Computed values

Ta2NbC3 [Immm]; SevenNet-0 (machine-learned potential); lowest optical phonon at the zone centre (negative if imaginary): 64.71 cm⁻¹
Li3SrGaTe4 (lithium strontium gallium telluride) [P-43m]; PBE; lowest optical phonon at the zone centre (negative if imaginary): 45.34 cm⁻¹; birefringence (extraordinary less ordinary index): 0.000
Sn2CGe [P-4m2]; optB88-vdW; lowest optical phonon at the zone centre (negative if imaginary): 40.91 cm⁻¹
Mg-Zn-Sn compound Mg6ZnSn [P4/mmm]; SevenNet-0 (machine-learned potential); lowest optical phonon at the zone centre (negative if imaginary): 55.60 cm⁻¹
TiWSe5 (titanium tungsten selenide) [I4mm]; PET-OMat-S (machine-learned potential); lowest optical phonon at the zone centre (negative if imaginary): -66.93 cm⁻¹
cadmium sulfide [P63mc], on the lattice of CdSe; LDA; lowest optical phonon at the zone centre (negative if imaginary): 50.47 cm⁻¹
scandium phosphate [I-4], on the lattice of AlPO4; PBEsol; lowest optical phonon at the zone centre (negative if imaginary): 98.83 cm⁻¹
bismuth antimonate [Cmmm], at 4 GPa; PBEsol; lowest optical phonon at the zone centre (negative if imaginary): 22.41 cm⁻¹